4-atom W cluster on TiN(111), with a full layer of O in the places of the next N, and H on one O in three, lowest-energy structure lying parallel to the surface by r2SCAN+rVV10 (remark: the flat form may be barely stable, or a saddle; an idealized termination) => r$_{min}$(W-W) within the cluster 2.46 Å, d$_{min}$(O_surf) 1.98 Å, sum of the Bader charges of the cluster atoms 1.34 e, net spin magnetisation of the cluster by Hirshfeld partitioning 7.0 μB, energy to detach the cluster from the support with its shape held frozen (positive if bound) 6.03 eV